First-principles data

1. tetragonal Ta₃Ti₅ (P4/mmm): HSE06 (remark: doubtful: the k-mesh, or the interpolation on it, may be too coarse) density of states within about 0.2 eV of the Fermi level 1.184 states/eV per atom